According to rVV10, a substitutional S impurity at the Te site (S(Te)) in hexagonal gallium monotelluride (1 of 16 replaced) has a mean density of states in a window of roughly ±0.4 eV centred on E_F of 0.041 states/eV per atom.

At the r²SCAN level, LaIrCoP2 (space group I-4m2) shows a mean density of states in a window of roughly ±0.4 eV centred on E_F of 0.595 states/eV per atom.